With r²SCAN, we obtain for Lu₂MoO₆ [C2/c, No. 15] a calculated band gap of 2.05 eV.